Q: What does r2SCAN+rVV10 give for Im-3m Li(110) on P-62m TaN(11-20), fit 4?
A: The minimum distance across the interface d_min is 1.93 Å.

Task: estimate the r2SCAN+rVV10 with HSE06 band edges result for MnSe (100) deposited on Ge (100).
Answer: valence band offset Ev(MnSe) − Ev(Ge) -1.10 eV and conduction band offset Ec(MnSe) − Ec(Ge) 0.427 eV